BEEF-vdW run on Fe₂Ir in C2/m (remark: doubtful: it includes the strain energy of another functional's geometry) finished: heat of formation = -0.01 eV/atom
HSE run on Sc₅BiSe₄ in Immm (remark: doubtful: it includes the strain energy of another functional's geometry) finished: heat of formation = -1.53 eV/atom
GGA-PBEsol run on Ca5Pd4Au in P4/mmm finished: heat of formation = -0.65 eV/atom
r²SCAN run on Rh₃CoGa₄ in P4/mmm finished: heat of formation = -0.60 eV/atom
MS0 run on ZrNbFe₂As₂ in Pmn2₁ (remark: doubtful: it includes the strain energy of another functional's geometry) finished: heat of formation = -0.62 eV/atom
GGA-PBEsol run on Sr2CaAsPO8 in R3m finished: heat of formation = -2.66 eV/atom
GGA-PBEsol run on ordered Cs₀.₅Na₂.₅Bi in P3m1 finished: heat of formation = -0.37 eV/atom
r²SCAN run on Ta₂IrAl₃ in P6₃/mmc finished: heat of formation = -0.66 eV/atom
GGA-PBEsol run on Pt₂B in P6₃/mmc finished: heat of formation = -0.20 eV/atom
PET-OMat-S+D3(BJ) (machine-learned potential) run on Hf2Pt2S3Se5 in Cm, sheet, 1 layer finished: heat of formation = -0.75 eV/atom
r²SCAN run on PtNi₂Cu₃ in Cm (remark: doubtful: a missing or small moment may come from starting with too little spin, or none) finished: heat of formation = -0.01 eV/atom
PET-MAD-S 1.6 (machine-learned potential) run on cubic Zr₃N₄ finished: heat of formation = -1.78 eV/atom
PET-MAD-S 1.6 (machine-learned potential) run on La₂IrRh₂Hg in C2/m finished: heat of formation = -0.61 eV/atom
r²SCAN run on Pd₃AuSn₂Sb₆ in R3̄ finished: heat of formation = -0.24 eV/atom
GGA-PBEsol run on Au₃Sn₂Sb₂ in C2/m finished: heat of formation = -0.13 eV/atom
GGA-PBEsol run on ordered Ga₀.₅Al₀.₅Sb in Pca2₁ finished: heat of formation = -0.03 eV/atom
rVV10 run on HfTaSe in P4/nmm, nanosheet, 1 layer finished: heat of formation = -0.62 eV/atom
MACE-MPA-0 (machine-learned potential) run on ZrSc₃Co₈Al₄ in Pm3̄m finished: heat of formation = -0.43 eV/atom
DFT-LDA run on La3YZn3Ga in R3m (remark: doubtful: it includes the strain energy of another functional's geometry) finished: heat of formation = -0.34 eV/atom
mBEEF run on Nb4W3Mo2 in P-3m1 (remark: doubtful: it includes the strain energy of another functional's geometry) finished: heat of formation = -0.10 eV/atom
mBEEF run on RbSn₂Cl₅ in I4/mcm (remark: doubtful: it includes the strain energy of another functional's geometry) finished: heat of formation = -1.42 eV/atom
r2SCAN+SOC run on Au2SnBi in P-6m2 (remark: doubtful: it includes the strain energy of another functional's geometry) finished: heat of formation = -0.04 eV/atom
GGA-PBEsol run on Sr₂MgIn₂ in P4/mbm finished: heat of formation = -0.32 eV/atom
GGA-PBEsol run on CoRu₃Cu₂Al₆ in I4mm finished: heat of formation = -0.54 eV/atom